MoS2 monolayer, one impact of a neutral 25 eV He atom, incident along the normal, on a line that passes 1.44 Å from S at the top and 1.89 Å from S at the top, slab at 0 K, depths below the host's highest atom, negative above it; r²SCAN molecular dynamics (remark: one trajectory, not a mean); potential energy change at 10.3 fs 6.43 eV; potential energy change at 12.5 fs 6.77 eV; potential energy change at 17 fs 6.59 eV; potential energy change at 21.3 fs 2.88 eV; potential energy change at 23.2 fs 1.19 eV; potential energy change at 27.1 fs 0.45 eV
clean Pt(111), one impact of a neutral 6.8 eV Xe atom, incident at 30° from the normal, on a line that passes 0.61 Å from Pt at the top and 0.42 Å from Pt 2.3 Å below the top, slab at 0 K, depths below the host's highest atom, negative above it; r²SCAN molecular dynamics (remark: one trajectory, not a mean); potential energy change at 1.3 fs -0.06 eV; potential energy change at 24 fs -0.11 eV; potential energy change at 44.4 fs -0.09 eV; potential energy change at 65 fs 0.24 eV; potential energy change at 86.6 fs 1.45 eV; potential energy change at 113.2 fs 4.39 eV
Si(111), with one Cl on each top Si atom, then modified (Cl replaced by F: 7.8 per nm²), recoil ejection of SiF from the surface, kick along the outward normal to the group SiF as a whole, which has 3 Si-Si bonds to the surface and whose Si lies 1.61 Å below the highest atom, 1.15 nm² cell at 0 K, one trajectory after a recoil of 7.584 eV; r²SCAN molecular dynamics; potential energy change at 9.47 fs 0.90 eV; potential energy change at 20.12 fs 2.81 eV; potential energy change at 33.9 fs 4.58 eV; potential energy change at 50.61 fs 5.16 eV; potential energy change at 69.39 fs 5.58 eV; potential energy change at 92.28 fs 6.38 eV
(0001)-oriented graphite, one impact of a neutral 48 eV Ar atom, incident along the normal, aimed at a point 0.1 Å from the middle of the widest gap between the top atoms, on a line that passes 1.32 Å from C at the top and 1.36 Å from C at the top, slab at 0 K, depths below the host's highest atom, negative above it; r²SCAN molecular dynamics (remark: one trajectory, not a mean); potential energy change at 229.8 fs 15.26 eV
rearranged form of amorphous SiO2 with F, one impact of a neutral 25 eV Cl atom, incident along the normal, on a line that passes 0.56 Å from F 1.4 Å below the top and 0.92 Å from Si 2.3 Å below the top, slab at 0 K, depths below the host's highest atom, negative above it; r²SCAN molecular dynamics (remark: one trajectory, not a mean; a learned potential made the glass); potential energy change at 39.7 fs 9.42 eV; potential energy change at 60.7 fs 11.66 eV; potential energy change at 102.2 fs 15.87 eV; potential energy change at 140.7 fs 13.83 eV; potential energy change at 176.7 fs 12.01 eV; potential energy change at 218.7 fs 10.82 eV
clean W(110), one impact of a neutral 35 eV Ar atom, incident along the normal, aimed at a point 0.1 Å from the highest W atom, on a line that passes 0.10 Å from W at the top and 1.48 Å from W 2.1 Å below the top, slab at 0 K, depths below the host's highest atom, negative above it; r²SCAN molecular dynamics (remark: one trajectory, not a mean); potential energy change at 1 fs -0.03 eV; potential energy change at 6 fs -0.03 eV; potential energy change at 11 fs 0.09 eV; potential energy change at 16 fs 0.95 eV; potential energy change at 21.3 fs 10.96 eV; potential energy change at 26.1 fs 29.46 eV
(100) face of Si0.5Ge0.5, 2×1 reconstructed and covered with one hydrogen per dimer atom, after gaining 3.3 HCl units per square nanometer, recoil ejection of GeH2 from the surface, kick along the outward normal to the group GeH2 as a whole, which has 2 Ge-Ge bonds to the surface and whose Ge lies 3.37 Å below the highest atom, 1.22 nm² cell at 0 K, one trajectory after a recoil of 5.147 eV; r²SCAN molecular dynamics; potential energy change at 249.87 fs 3.60 eV; potential energy change at 304.87 fs 3.74 eV; potential energy change at 355.47 fs 3.79 eV; potential energy change at 406.07 fs 3.58 eV
clean (-111) surface of monoclinic HfO2, one impact of a neutral 75 eV Ar atom, incident along the normal, aimed at a point 0.1 Å from the highest Hf atom, on a line that passes 1.69 Å from O at the top and 0.10 Å from Hf 0.9 Å below the top, slab at 0 K, depths below the host's highest atom, negative above it; r²SCAN molecular dynamics (remark: the pseudopotentials make the closest collision's repulsion too high; one trajectory, not a mean); potential energy change at 458.8 fs 17.48 eV
bare AlN(10-10), recoil ejection of N from the surface, kick along the outward normal to the N atom, which has 4 N-Al bonds to the surface and lies 0.84 Å below the highest atom, 0.93 nm² cell at 0 K, one trajectory after a recoil of 12.51 eV; r²SCAN molecular dynamics; potential energy change at 43.17 fs 9.93 eV; potential energy change at 56.76 fs 10.85 eV; potential energy change at 72.92 fs 11.25 eV
fluorinated α-Al2O3(0001), with 15.3 bridging F per nm², recoil ejection of AlF from the surface, kick along the outward normal to the group AlF as a whole with ligands that it shared with its neighbours, which has 3 Al-O, 2 Al-F and 1 F-Al bonds to the surface and whose Al lies 0.84 Å below the highest atom, 1.37 nm² cell at 0 K, one trajectory after a recoil of 7.416 eV; r²SCAN molecular dynamics (remark: may be off, as the trajectory didn't conserve energy well); potential energy change at 154.67 fs 5.32 eV
bare Mo(110), one impact of a neutral 5 eV H atom, incident along the normal, on a line that passes 0.87 Å from Mo at the top and 0.84 Å from Mo 2.1 Å below the top, slab at 0 K, depths below the host's highest atom, negative above it; r²SCAN molecular dynamics (remark: the total energy wasn't well conserved; one trajectory, not a mean; leaves out the loss to the electrons, which may be larger); potential energy change at 0.3 fs -0.73 eV; potential energy change at 2.1 fs -1.85 eV; potential energy change at 3.8 fs -2.40 eV; potential energy change at 5.6 fs 0.77 eV; potential energy change at 5.9 fs 1.12 eV; potential energy change at 7.7 fs -1.84 eV
initially bare TiN(100), then modified (N replaced by O: 8.4 per nm²), recoil ejection of Ti from the surface, kick along the outward normal to the Ti atom, which has 2 Ti-N and 3 Ti-O bonds to the surface and lies 0.36 Å below the highest atom, 0.71 nm² cell at 0 K, one trajectory after a recoil of 6.922 eV; r²SCAN molecular dynamics; potential energy change at 111.95 fs 5.73 eV; potential energy change at 142.83 fs 5.90 eV
clean Cu(111), one impact of a neutral 25 eV F atom, incident along the normal, aimed at a point 0.1 Å from the highest Cu atom, on a line that passes 0.10 Å from Cu at the top and 1.36 Å from Cu 2.1 Å below the top, slab at 0 K, depths below the host's highest atom, negative above it; r²SCAN molecular dynamics (remark: the pseudopotentials make the closest collision's repulsion too low; one trajectory, not a mean); potential energy change at 62.6 fs 10.45 eV; potential energy change at 148.6 fs 9.96 eV